Simulation summary

With r2SCAN+U+rVV10, we obtain for monoclinic KNaMnBr₄ [P2₁/m] a CB effective mass me* at 3° from the a* direction of 0.41 m0, a b-axis electron effective mass of 0.42 m0 and an effective electron mass at 3° to the c direction of 0.47 m0. With DFT (r2SCAN), we obtain for hexagonal Nb₄AgGaC₂ [P-6m2] an intensity reflection coefficient at 450 nm of 48 %, an intensity reflection coefficient at 550 nm of 46 %, an intensity reflection coefficient at 633 nm of 49 % and an intensity reflection coefficient at 650 nm of 50 %.